Calculated properties

crystal; symmetry; method; ρ [g/cm³]; formation energy with respect to competing phases [meV atom⁻¹]; crystal binding energy relative to isolated atoms [eV atom⁻¹]; total DOS at the Fermi energy [per eV per atom]
V3W; Cmmm; r²SCAN; 10.02; 22; 5.52; 1.26
Zr2BS; P63/mmc; r2SCAN+rVV10; 5.69; -38; 6.74; 0.40